Simulation summary

Task: estimate the AM05 result for V_H (q = 0) in ferroelectric RDP (supercell size: 32 atoms, reference: pure elements) (remark: doubtful: it includes the strain energy of another functional's geometry).
Answer: formation energy E_f 3.19 eV

Q: What does PET-OMat-S (machine-learned potential) give for a neutral Ti-on-Ni antisite (8-fold site) in TiNi2Te3 (space group P21/m) (24-atom cell, from the pure elements) (remark: doubtful: it includes the strain energy of another functional's geometry)?
A: The formation energy E_f is -0.58 eV.

Task: estimate the DFT (r2SCAN) result for N_i (q = 0) in trigonal Y3Sc2InN6 (space group P-3m1) (supercell size: 36 atoms, reference: pure elements).
Answer: formation energy E_f 2.64 eV

Q: What does DFT (r2SCAN) give for V_Ga (q = 0) (5-fold site) in tetragonal CaPtPdGa2 (space group P4/nmm) (supercell size: 30 atoms, reference: pure elements)?
A: The formation energy E_f is 1.84 eV.